Computed values

## gold interfacial diffusion at the coincidence-lattice interface of Rh(111) against Al-terminated Al2O3(0001) in its α phase, 3:1 coincidence cell, rotation angle 30°, Al2O3 strained by -2.2% and -2.2%
RPBE results
remark: the same calculation in r2SCAN missed its lab check; an idealized interface; the cell's two interfaces act on each other across the thin layer
segregation energy from its most stable site in bulk Rh (negative if bound): -0.29 eV

## In diffusion along the coincidence interface of Rh(111) with O-terminated α-quartz SiO2(0001), matched at 13:4 surface cells, rotated by 13.9°, SiO2 strained by -1.5% and -1.5%
RPBE results
remark: the same calculation in r2SCAN missed its lab check; an idealized interface; metastable, as the host can rebuild around the defect
segregation energy from its most stable site in bulk Rh (negative if bound): -1.45 eV

## Cl diffusion along the coincidence interface of Rh(111) with TiN(001), 16:11 coincidence cell, rotation angle 4.3°, TiN strained by 2.4% and -0.8%
r2SCAN meta-GGA results
remark: this method missed its lab check; an idealized interface
segregation energy from its most stable site in bulk Rh (negative if bound): -1.68 eV

## phosphorus impurity diffusion along the Σ7 [-111](321) STGB of FCC rhodium
GGA-PBEsol results
remark: the same calculation in r2SCAN missed its lab check
segregation energy from its most stable site in bulk Rh (negative if bound): -1.65 eV